First-principles data

crystal  system  functional  remark  gallium-69 contact hyperfine constant [MHz]  b(⁶⁹Ga) (axial hf term, A∥ = a + 2b) [MHz]
gallium nitride  P_N, charge +1, spin 1/2, about C1 symmetry, nucleus: Ga with 3 N at 1.90 to 1.92 Å and 1 P at 2.29 Å, 2.29 Å from the atom with the most spin  r2SCAN on HSE06 geometries  the isotropic part lacks core polarization; in a test radical the isotropic part was over 25% off the all-electron value  -80.7  18.4